Calculated properties

r2SCAN+rVV10 with HSE06 band edges run on SmSI (0001) with a Dy (10-10) overlayer (remark: this method failed a lab check: a barrier's change between two metals on one substrate; 4f levels left out) finished: Schottky barrier Φ_n = 0.30 eV, Schottky barrier Φ_p = 2.87 eV